First-principles data

crystal  symmetry  method  me* at 2° from c [m₀]  electron effective mass along b [m₀]  conduction-band effective mass 2° off the bc-plane normal [m₀]
Sr2CuReN4  P21/m, #11  r2SCAN meta-GGA  0.36  0.50  3.8